optB88-vdW//r²SCAN+rVV10 gives the reaction MoOCl4 → MoOCl3* + Cl* at a full inhibitor layer of trimethoxy(propyl)silane (bound by Si(nPr)(OMe)3 → SiC5H13O2* + CH2O* + ½ H2; 2.0 per nm²) on bare Mo(110) surface (supercell area of 1.54 nm²) (remark: not checked against measurements; an unconfirmed saddle; the inhibitors move aside, over an unknown barrier) an apparent barrier (transition state vs. separated reactants) of -3.26 eV and a barrier height measured from the adsorbed state of 0.12 eV.

r²SCAN+rVV10 predicts that the reaction O-H* + VOCl3 → O-VOCl2* + HCl (first ligand exchange) on OH-terminated α-cristobalite SiO2(101), 4.9 single SiOH/nm² (surface supercell of 1.63 nm²) has an interatomic distance of the newly created V-O bond in the reaction product of 1.74 Å.